DFT results

crystal  system  theory  remark  result
amorphous HfO2 with 6.7 OH per nm²  N atom (bonded to 2 C and Zr; one of 2 alike) of intact adsorbed ZrCp(NMe2)3, coverage 0.84 per nm²  r2SCAN on r2SCAN+rVV10 geometries  one small patch, and a learned potential made the glass; a bond of the surface opens  initial-state Bader charge of N (no core hole) -1.25 e; Bader atomic charge q(N) in the core-hole final state, hole charge counted -1.21 e; number of electrons gained by the adsorbate on core-hole formation from Bader analysis, which overestimates the charge transfer 0.13
atomic F on the Si-terminated tetragonal MoSi2(112) surface  the most weakly bound atom of an adsorbed layer of 4.8 F atoms/nm² (4 per cell), with the others left on the surface, most stable site  rev-vdW-DF2  -  imaginary vibrational frequency of F in the fixed host (lowest of three modes) 50 cm⁻¹; F vib. freq. (fixed host, 2nd highest of 3 modes) 126 1/cm; vibrational wavenumber of F in the frozen host (highest of its three modes) 621 1/cm